Mg impurity at the Σ5 (310)[001] symmetric tilt grain boundary in face-centered cubic Rh (areal solute density 1/0.91 nm⁻²) was studied in RPBE (remark: only its sign in r2SCAN was checked against measurements), where its Rice-Wang strengthening energy per solute atom (positive = strengthening, negative = embrittling), solute in its most stable site on either fracture surface equals -0.46 eV. Within RPBE, interstitial O at the (114)[1-10] symmetric tilt grain boundary in C11b WSi2 (areal solute density 1/0.82 nm⁻²) (remark: not checked against measurements) is found to have a solute-induced change in the work of separation per solute atom in the Rice-Wang model, solute staying where cleavage leaves it (negative = embrittling) of -2.28 eV. Within DFT-PBEsol, Sb at the Σ3 (111)[1-10] symmetric tilt grain boundary in bcc Mo (one solute atom per 0.69 nm²) (remark: only its sign in r2SCAN was checked against measurements) is found to have a Rice-Wang strengthening energy per solute atom (positive = strengthening, negative = embrittling), solute in its most stable site on either fracture surface of -2.01 eV. Within DFT-r2SCAN, grain-boundary H in fcc Cu (Σ7 twist, (111) plane) (areal solute density 1/1.16 nm⁻²) (remark: only its sign was checked against measurements) is found to have a Rice-Wang strengthening energy per solute atom (positive = strengthening, negative = embrittling), solute in its most stable site on either fracture surface of -0.61 eV and a change in the Griffith work of interfacial separation due to the solute (most stable site on either fracture surface) of -0.08 J/m^2. Within DFT-r2SCAN, interstitial H in the coincidence interface of NiSi2(111), terminated by Si, with TiN(111), terminated by N (areal solute density 1/0.88 nm⁻², commensurate 7:12 surface cells, θ = 10.9°, ε(TiN) = -2.8%, -2.8%) (remark: this method missed its lab check; an idealized interface, with no sites tried inside the TiN; the conductor would break within itself first; the fracture surfaces are metastable) is found to have a change in ideal work of separation per segregant atom, Rice-Wang thermodynamic model, segregant on the NiSi2 fracture surface (negative if embrittling) of -0.85 eV and a solute-induced change in the work of separation per unit area, with the solute left on the NiSi2 fracture surface of -0.15 J/m^2. substitutional Ru on an Si site at the coincidence interface between tetragonal MoSi2(110) and Si-terminated cubic 3C-SiC(111) (areal solute density 1/0.71 nm⁻², commensurate 4:9 surface cells, θ = 0.1°, ε(SiC) = -2%, -2.3%) was studied in RPBE (remark: the same calculation in r2SCAN missed its lab check; an idealized interface, with no sites tried inside the SiC; includes a transfer of charge that parted faces wouldn't have), where its change in ideal work of separation per segregant atom, Rice-Wang thermodynamic model, segregant on the SiC fracture surface (negative if embrittling) equals 0.56 eV. Si at the coincidence interface of Rh(111) with β-Si3N4(0001) (one solute atom per 1.56 nm², matched at 25:3 surface cells, rotated by 30°, Si3N4 strained by 2% and 2%) was studied in DFT-PBEsol (remark: the same calculation in r2SCAN missed its lab check; an idealized interface, with no sites tried inside the Si3N4; the fracture surfaces are metastable; includes a transfer of charge that parted faces wouldn't have), where its change in ideal work of separation per segregant atom, Rice-Wang thermodynamic model, segregant on the Si3N4 fracture surface (negative if embrittling) equals 2.03 eV. Ag at the Ir/β-Si3N4 coincidence phase boundary, (111) plane of Ir against (0001) plane of β-Si3N4 (areal solute density 1/1.60 nm⁻², commensurate 25:3 surface cells, θ = 30°, ε(Si3N4) = 3.2%, 3.2%) was studied in DFT-PBEsol (remark: the same calculation in r2SCAN missed its lab check; an idealized interface, with no sites tried inside the Si3N4; the fracture surfaces are metastable), where its effect of solute on work of separation, per solute atom, Rice-Wang (positive = cohesion-enhancing, negative = embrittling), Ir-side fracture surface carrying the solute equals 0.03 eV. Within RPBE, P substituting for Mo at the metastable form of the coincidence interface of tetragonal MoSi2(110) with O-terminated α-quartz SiO2(0001) (one solute atom per 1.59 nm², matched at 9:7 surface cells, rotated by 19°, SiO2 strained by 4.4% and 4%) (remark: the same calculation in r2SCAN missed its lab check; an idealized interface, with no sites tried inside the SiO2; the partner has distorted; the clean interface may be only metastable; the conductor would break within itself first; the fracture surfaces are metastable; the bare oxygen-rich face may have a lower form) is found to have a change in ideal work of separation per segregant atom, Rice-Wang thermodynamic model, segregant on the MoSi2 fracture surface (negative if embrittling) of -0.15 eV. Within DFT-r2SCAN, niobium at the (11-23)[1-100] symmetric tilt grain boundary in hcp ruthenium (areal solute density 1/0.83 nm⁻²) (remark: only its sign was checked against measurements; the host has moments that may be an artifact) is found to have a Rice-Wang strengthening energy per solute atom (positive = strengthening, negative = embrittling), solute in its most stable site on either fracture surface of 0.24 eV and a change in the Griffith work of interfacial separation due to the solute (most stable site on either fracture surface) of 0.05 J/m^2. Within DFT-r2SCAN, the Ru(0001)/β-Si3N4(0001) CSL heterointerface containing Si (areal solute density 1/1.58 nm⁻², commensurate 25:3 surface cells, θ = 30°, ε(Si3N4) = 2.6%, 2.6%) (remark: this method missed its lab check; an idealized interface, with no sites tried inside the Si3N4; the fracture surfaces are metastable; includes a transfer of charge that parted faces wouldn't have) is found to have a change in ideal work of separation per segregant atom, Rice-Wang thermodynamic model, segregant on the Si3N4 fracture surface (negative if embrittling) of 1.43 eV and a solute-induced change in the work of separation per unit area, with the solute left on the Si3N4 fracture surface of 0.14 J/m^2. Mn substituting for Al at the coincidence interface of Al3Sc(111) with Ti(0001) (one solute atom per 0.87 nm², matched at 1:4 surface cells, rotated by 0°, Ti strained by -1.6% and -1.6%) was studied in DFT-PBEsol (remark: the same calculation in r2SCAN missed its lab check; an idealized interface, with no sites tried inside the Ti; the conductor would break within itself first), where its change in ideal work of separation per segregant atom, Rice-Wang thermodynamic model, segregant on the Al3Sc fracture surface (negative if embrittling) equals 0.15 eV. the interfacial fluorine interstitial in coincidence-matched NiSi2(111)/3C-SiC(111) with Si termination on both slabs (areal solute density 1/1.13 nm⁻², commensurate 9:13 surface cells, θ = 13.9°, ε(SiC) = 2.9%, 2.9%) was studied in RPBE (remark: the same calculation in r2SCAN missed its lab check; an idealized interface, with no sites tried inside the SiC; the conductor would break within itself first; includes a transfer of charge that parted faces wouldn't have), where its change in ideal work of separation per segregant atom, Rice-Wang thermodynamic model, segregant on the SiC fracture surface (negative if embrittling) equals -2.86 eV. Within DFT-r2SCAN, S substituting for Ni at the coincidence interface of Si-terminated NiSi2(111) with Ta-terminated WC-type TaN(0001) (one solute atom per 0.88 nm², matched at 7:12 surface cells, rotated by 10.9°, TaN strained by -1% and -1%) (remark: this method missed its lab check; an idealized interface, with no sites tried inside the TaN; the host has moments that may be an artifact; the conductor would break within itself first) is found to have a change in ideal work of separation per segregant atom, Rice-Wang thermodynamic model, segregant on the TaN fracture surface (negative if embrittling) of -3.69 eV and a solute-induced change in the work of separation per unit area, with the solute left on the TaN fracture surface of -0.67 J/m^2. Zn at the coincidence interface of Ru(0001) with N-terminated wurtzite AlN(000-1) (one solute atom per 0.76 nm², matched at 4:3 surface cells, rotated by 30°, AlN strained by 0.5% and 0.5%) was studied in DFT-r2SCAN (remark: this method missed its lab check; an idealized interface, with no sites tried inside the AlN; includes a transfer of charge that parted faces wouldn't have), where its change in ideal work of separation per segregant atom, Rice-Wang thermodynamic model, segregant on the AlN fracture surface (negative if embrittling) equals -1.60 eV and its solute-induced change in the work of separation per unit area, with the solute left on the AlN fracture surface equals -0.34 J/m^2. Within DFT-PBEsol, Ti replacing Si at the NiSi2(111)/α-quartz SiO2(0001) coincidence interface (Si-terminated NiSi2, O-terminated SiO2) (areal solute density 1/0.88 nm⁻², commensurate 7:4 surface cells, θ = 19.1°, ε(SiO2) = 2.4%, 2.4%) (remark: the same calculation in r2SCAN missed its lab check; an idealized interface, with no sites tried inside the SiO2; the partner has distorted; the conductor would break within itself first; the bare oxygen-rich face may have a lower form) is found to have a change in ideal work of separation per segregant atom, Rice-Wang thermodynamic model, segregant on the NiSi2 fracture surface (negative if embrittling) of -0.43 eV.